* trigonal InGeS₃ (P3̄1m): HSE06 with spin-orbit coupling where it matters, averaged at 300 K, over all directions mean hole mass in HSE06 1.19 mₑ
* monoclinic InGa₅S₈ (Cc): r2SCAN+rVV10 density 3.77 g/cm³, energy above competing phases 16 meV/atom, cohesive energy 3.80 eV/atom
* rhombohedral BiI3 (R-3): r2SCAN+D4 formation energy -0.53 eV per atom; vs measured: formation enthalpy = -150.6 kJ/mol (298 K)
* tetragonal Li₂La₂Pr₄Ga (I4/mmm): DFT (PBEsol) volume 28.7 Å³ per atom
* orthorhombic SrSbO₂I (Cmcm), (010) face: r2SCAN+rVV10 surface energy 0.41 J/m²
* orthorhombic indium(III) nitride (InN) (Pbam), (010) face: DFT (r2SCAN) surface energy 1.27 J/m²
* orthorhombic La₅Rh₃ (Pnma): DFT (r2SCAN) Fermi velocity 2.14 10⁵ m/s
* Ti2Nb4V4O11 (C2/m): r2SCAN+U shear modulus 118 GPa, Young's modulus 297 GPa
* orthorhombic neodymium oxyfluoride (NdOF) (Pnma): r2SCAN+rVV10 (remark: 4f levels left out) theoretical band gap 5.45 eV
* hexagonal nickel nitride (Ni₃N) (P6₃22): r2SCAN, with independent particles film's extinction coefficient k at 193 nm 1.36, film's refractive index n at 193 nm 1.17
* orthorhombic Sc₃ZnAl₇Ge (Cmcm): DFT (r2SCAN) bulk modulus 92 GPa
* monoclinic SrBiFeTiO₆ (Pc): DFT (r2SCAN) volume 12.3 Å³ per atom
* tetragonal SrOs₂Be₂ (I4/mmm): DFT (r2SCAN) volume 17.6 Å³ per atom
* rhombohedral Mg₃B₂ (R3̄m): r2SCAN+rVV10 formation energy -0.09 eV per atom
* ScAuSi (F-43m): DFT (r2SCAN) bulk modulus 117 GPa
* Ti3Ru3AsP2 (P-6), (10-11) surface: r2SCAN+rVV10 surface energy 2.24 J/m²